Calculated properties

Rh(cyclo[CCHCHCHCH]) adsorbed on Si-terminated MnP-type RhSi(011) (axes b < a < c) precovered with 15.2 Si per nm², 1.58 nm² cell / rev-vdW-DF2 (remark: the surface itself rearranges; an adsorbed state may be short-lived) / closest Rh(ads)–Si(surf) contact: 2.26 Å / closest C(ads)–Si(surf) contact: 1.88 Å / longest intra-adsorbate Rh-C bond length: 2.37 Å / longest C-C bond length in the adsorbate: 1.45 Å
polar Pca2₁ phase of ZrO2 with 3.12 cat.% Ba and 3.12 cat.% Mo, stress-free, one quasi-random Zr30BaMoO64 cell, uniform polarization reversal with the polar and spacer layers swapping roles / r²SCAN+rVV10 (remark: this method missed its lab check; real films switch at far lower fields) / forward-switching intrinsic E_c, from the steepest gradient of the energy–polarization path: 6.4 MV/cm / theoretical intrinsic coercivity from the steepest slope of the polarization-reversal path, backward: 7.0 MV/cm